Simulation summary

r²SCAN+U gives monoclinic Na4 Ni1 O3 (C2/m) a heat of formation of -1.20 eV per atom. r²SCAN+U predicts that monoclinic La1 Ni3 O6 (C2/m) has a heat of formation of -1.65 eV per atom. r²SCAN gives tetragonal Ru1 Si3 Yb1 (I4mm) a heat of formation of -0.60 eV per atom. r²SCAN predicts that cubic H1 O1 Tm1 (P4̄3m) has a heat of formation of -2.52 eV per atom.